YSeF in P6_3/mmc, (10-10) surface plane, t_film = 3.5 Å; HSE06; ionization energy: 6.25 eV
Ba2SrCl6 in Immm, (110) surface, 8.2 Å film; HSE06; ionization energy: 8.01 eV
VBiO3 in Pnma, (100) surface plane, t_film = 5.6 Å; r²SCAN; ionization energy: 3.83 eV
RbNa2Bi in Fm-3m, (110) surface plane, t_film = 14.1 Å; HSE06; ionization energy: 3.16 eV
AuHS in Aem2, two-dimensional crystal, 1 layer thick; HSE06+D3; ionization energy: 5.37 eV
SrMg2As2 in P-3m1, (11-20) surface plane, t_film = 4.4 Å; HISS; ionization energy: 4.87 eV
MgAl2GeN4 in I-42m, (100) surface plane, t_film = 9.0 Å; PBEsol; ionization energy: 6.03 eV
Li3SbNi2O6 in C2/m, (010) surface plane, t_film = 8.9 Å; PBEsol; ionization energy: 4.85 eV
NaAlSe2 in I4/mcm, (100) surface plane, t_film = 15.1 Å; r²SCAN; ionization energy: 6.40 eV
BaGeO3 in P212121, (100) surface, 6.8 Å film; HSE06; ionization energy: 6.41 eV
Cs2AuMnBr6 in I4/mmm, (100) surface plane, t_film = 11.6 Å; HISS; ionization energy: 7.36 eV
Ba2SrSn2Sb4 in C2/m, (010) surface plane, t_film = 5.3 Å; r²SCAN; ionization energy: 3.37 eV
Zn2NBr in Pna2_1, (100) surface plane, t_film = 15.5 Å; LDA; ionization energy: 5.97 eV
Sr2Pb in Pnma, (001) surface, 10.1 Å film; r²SCAN; ionization energy: 2.61 eV
BaCuBSe3 in C2/m, (001) surface plane, t_film = 14.1 Å; HISS+SOC; ionization energy: 5.22 eV
In3GaAs4 in P3m1, (11-20) surface plane, t_film = 8.4 Å; HSE06; ionization energy: 5.52 eV
Al5P3AsSb in R3m, (11-20) surface plane, t_film = 4.0 Å; r²SCAN; ionization energy: 5.92 eV
cubic CaF2, (311) surface plane, t_film = 6.5 Å; r2SCAN+D4; ionization energy: 8.36 eV; vs lab value: CaF2 (Fm-3m): ionisation energy 11.96 eV (printed as work function, counted from valence band top)
MgAg2SiTe4 in I-42m, (100) surface plane, t_film = 6.3 Å; r²SCAN (remark: doubtful: the cells may differ in a second way, such as a distortion that only some of them made, so their differences needn't come from the stated change); ionization energy: 5.55 eV
RbAg2Cl3, (010) film, about 8 Å thick (on the ordered crystal's own axes), with Na for the outermost Ag; PBEsol; ionization energy: 5.45 eV
Cs2IrOCl5 in Cmcm, (001) surface plane, t_film = 12.9 Å; r²SCAN; ionization energy: 6.52 eV
SrSn2Te3 in P-3m1, (11-20) surface plane, t_film = 11.3 Å; HISS; ionization energy: 4.36 eV
Cd3ZnS2Te2 in P3m1, (11-20) surface plane, t_film = 6.4 Å; PBEsol; ionization energy: 5.67 eV
BaMoF6 in R-3m, (11-20) surface plane, t_film = 3.7 Å; r²SCAN; ionization energy: 5.45 eV